Calculated properties

DFT (PBEsol) predicts that a neutral vacancy on the Fr sublattice (V_Fr) in InLiFr2Cl6 (Fm-3m, cubic) (30-atom supercell, referenced to the pure elements) has a formation energy of 5.50 eV.